{"compound": "FePtGeSi", "space_group": "P2₁, monoclinic", "method": "DFT-PBE", "remark": "doubtful", "mean distance from the Pt site to its 13 nearest neighbours [Å]": 2.756}